Measurements on GeO2 (amorphous, vitreous) find a Young's modulus of 43.3 GPa (298 K). Measurements on GeO2 (rutile structure, P42/mnm) find a shear modulus of 150.8 GPa (298 K, isotropic average).
Task: estimate the DFT-r2SCAN result for alpha-cristobalite GeO2 [P41212].
Answer: G_VRH 25.77 GPa, E_Hill 54.50 GPa, C11 48.89 GPa, C12 2.52 GPa, C13 9.65 GPa and C33 43.19 GPa